Calculated properties

[r2SCAN+rVV10//rev-vdW-DF2] reaction Al(EtCp)(CH3)* → Al(CH3)* + (EtCp)* on Al/Ir-terminated IrAl(110) (remark: the same calculation in rev-vdW-DF2 missed its lab check): energy barrier for the surface reaction from the adsorbed initial state = 0.40 eV
[optB88-vdW//rev-vdW-DF2] Me-amd* + SiH* formation from SiHN(C(CH3)(NCH3))(CH3)* on a (10-15)-oriented Ru surface, Me-amd: N,N'-dimethylacetamidinate (remark: the same calculation in rev-vdW-DF2 missed its lab check; a lower path, on which other bonds change too, may exist): energy barrier for the surface reaction from the adsorbed initial state = 0.88 eV
[rev-vdW-DF2] dissociation of adsorbed Ta(CH3)3Cl2 to adsorbed Ta(CH3)2Cl2 and CH3 on N-terminated ε-TaN(10-11) (remark: this method missed its lab check; it probably has a faster way to split; further bonds break past the saddle): energy barrier for the surface reaction from the adsorbed initial state = 0.09 eV, transition-state energy referenced to the vapor-phase reactant = -3.38 eV
[rev-vdW-DF2] cyclo[C(CH3)(O)CHCHCHCH]* → CH3C(O)CHCHCHCH* on Ir(211) (remark: this method missed its lab check): energy barrier for the surface reaction from the adsorbed initial state = 1.08 eV
[optB88-vdW//rev-vdW-DF2] reaction Rh(C2H4)(Cp)* → Rh(Cp)* + C2H4* on Rh(111) (remark: the same calculation in rev-vdW-DF2 missed its lab check): energy barrier for the surface reaction from the adsorbed initial state = 0.50 eV
[rev-vdW-DF2] CH3N(C)CH2* → CH3NC* + CH2* on Mo(110) (remark: this method missed its lab check): energy barrier for the surface reaction from the adsorbed initial state = 0.59 eV
[RPBE//rev-vdW-DF2] CH4(a) → CH3(a) + H(a) on NiAl(110)-Al/Ni: energy barrier for the surface reaction from the adsorbed initial state = 1.67 eV, transition-state energy referenced to the vapor-phase reactant = 1.72 eV
[rev-vdW-DF2] breakup of surface-bound SiFI into surface-bound SiF and I fragments on (021)-oriented, Si-terminated C49 TiSi2 (crystal axes chosen so that a < c < b) (remark: this method missed its lab check; the saddle has no imaginary mode on a rigid slab; the surface itself rearranges; the barrier may be too low, as DFT didn't follow the whole path): energy barrier for the surface reaction from the adsorbed initial state = 0.07 eV